First-principles data

DFT-r2SCAN gives the (111) surface of CuZnCr4Se8 (space group F-43m) (ending in half a plane of Cr over Cu and, on the other side, ending in half a plane of Cr over Zn) an average surface energy of 0.78 J/m2 and a tensile surface stress averaged over both faces and all in-plane directions of -0.3 N/m.

DFT-HSE06 gives the (101) Cd2OS surface (space group No. 122) (terminated by half a layer of Cd, with S beneath, from the bulk band edges) a conduction band minimum below the vacuum level of 5.16 eV.